Calculated properties

## BeZn2Te3 [P3m1]
r2SCAN meta-GGA results
V/N: 26.6 Å3/atom

## BaCu2GeS4 [P3121], at 3 GPa
r2SCAN meta-GGA results
remark: without LO-TO splitting
ω_max(Γ): 409 cm^-1